## Rh3NiZn4 [P4/mmm], Au_Rh defect (8-fold site), 1/12 substitution
HSE results
remark: doubtful: it includes the strain energy of another functional's geometry
substitution energy: 0.05 eV

## chalcopyrite AgInTe2, Zn_In defect, 1/8 substitution
rev-vdW-DF2 results
remark: doubtful: it includes the strain energy of another functional's geometry
substitution energy: 0.17 eV

## chalcopyrite CuBSe2, P_Cu defect, 1/8 substitution
vdW-DF3-opt2 results
remark: doubtful: it includes the strain energy of another functional's geometry
substitution energy: 2.89 eV

## La2Cu2O5 [P42/m], Zr substituting for La, 1 in 8
r²SCAN+SOC results
remark: doubtful: it includes the strain energy of another functional's geometry
substitution energy: 0.03 eV

## MoGa3 [P42/mnm], Al substituting for Ga (3-fold site), 1 in 24
r²SCAN+D3(BJ)-ATM results
substitution energy: 0.07 eV

## Mg3IrZn8 [P3m1], Ag_Mg defect (next to 4 Mg and 12 Zn), 1/9 substitution
SevenNet-0 (machine-learned potential) results
substitution energy: 0.02 eV

## ZrCu2Sn [P6_3/mmc], Hf_Zr defect, 1/8 substitution
r²SCAN results
substitution energy: 0.36 eV

## SrMgH4 [Cmc2_1], Sc_Sr defect, 1/8 substitution
SevenNet-0 (machine-learned potential) results
substitution energy: 0.58 eV

## Pt5Ni3Cu8 [C2/m], Au_Pt defect (site 1 of 3), 1/15 substitution
GGA-PBEsol results
substitution energy: 0.44 eV

## Rb2TeBr6 [I4/m], S_Br defect (1-fold site), 1/24 substitution
GGA-PBEsol results
substitution energy: 2.19 eV

## ZrTi2N3 [P-3m1], C_N defect (site 2 of 4), 1/24 substitution
HSE results
substitution energy: 1.31 eV

## CsLaTe2 [R-3m], P_Te defect, 1/14 substitution
PET-OMat-S (machine-learned potential) results
substitution energy: 1.96 eV

## Ag3Cu4 [R3], Au_Cu defect (site 1 of 2), 1/16 substitution
GGA-PBEsol results
substitution energy: -0.28 eV

## D019 Fe3Sn, In_Fe defect, 1/18 substitution
SCAN+rVV10 results
remark: doubtful: it includes the strain energy of another functional's geometry
substitution energy: 1.22 eV

## ordered InP0.5As0.25Sb0.25 [Cm], Ge_P defect (site 3 of 4), 1/8 substitution
PET-MAD-S 1.6 (machine-learned potential) results
substitution energy: 1.18 eV

## Nb3Ni5Sb5 [C2], Ti_Nb defect (site 1 of 2), 1/6 substitution
GGA-PBEsol results
remark: doubtful: it relaxed to a cell whose proportions differ from the given one's by over 8%
substitution energy: -0.46 eV

## ordered ZnS0.25Se0.75 [P-43m], Sb_S defect, 1/4 substitution
PET-OMat-S (machine-learned potential) results
substitution energy: 2.43 eV

## Ge7C [Pmm2], Mn_Ge defect (site 1 of 5), 1/56 substitution
LDA results
remark: doubtful: it includes the strain energy of another functional's geometry
substitution energy: 1.74 eV

## Cu2Ti3CrS8 [R-3m], Te substituting for S (next to 1 Cu and 3 Ti), 1 in 16
LDA results
remark: not the ground state; doubtful: it includes the strain energy of another functional's geometry
substitution energy: 2.04 eV

## MgIn2SnAs4 [I-42m], Pb_In defect, 1/10 substitution
r²SCAN+SOC results
substitution energy: 1.50 eV

## Ge5Si7 [P-4m2], Al_Si defect (site 1 of 4), 1/28 substitution
GGA-PBEsol results
substitution energy: 0.47 eV

## ZrPd5As [P4/mmm], Ta_Zr defect, 1/4 substitution
mBEEF results
remark: doubtful: it includes the strain energy of another functional's geometry
substitution energy: 2.00 eV

## NbMo2ReTe8 [Pmm2], Bi substituting for Te (site 4 of 4), 1 in 32
PET-OMAD-S (machine-learned potential) results
remark: doubtful: it includes the strain energy of another functional's geometry
substitution energy: 0.98 eV

## AgZn3InS5 [P1], Sb_S defect (site 2 of 10), 1/20 substitution
r²SCAN+D3(BJ)-ATM results
remark: doubtful: it includes the strain energy of another functional's geometry
substitution energy: 2.98 eV

## D019 Ni3Sn, Li_Sn defect, 1/6 substitution
GGA-PBEsol results
substitution energy: 1.30 eV

## PtTe2 [P-3m1], Co substituting for Pt, 1 in 9
OFR2 results
remark: doubtful: it includes the strain energy of another functional's geometry
substitution energy: 0.43 eV

## La2Pt3NiSi4 [C222], As substituting for Si (site 2 of 3), 1 in 12
PET-OMAD-S (machine-learned potential) results
substitution energy: 0.56 eV

## ordered Cd0.125Zn0.875S0.75Se0.25 [P1], P_Se defect (next to 4 Zn), 1/4 substitution
MACE-MPA-0 (machine-learned potential) results
substitution energy: 1.30 eV

## NbPdSi [Pnma], Co substituting for Pd, 1 in 8
HSE results
substitution energy: 0.88 eV

## ordered Mg0.5Hg0.5SiAs2 [I-4], Se_As defect, 1/20 substitution
r²SCAN results
substitution energy: 0.52 eV

## Zr5RuSb3 [P63/mcm], Ge substituting for Sb, 1 in 12
BEEF-vdW results
remark: doubtful: it includes the strain energy of another functional's geometry
substitution energy: -0.24 eV

## SrMg4La5 [P4/mmm], Zr_La defect (8-fold site), 1/20 substitution
GGA-PBEsol results
remark: doubtful
substitution energy: 0.84 eV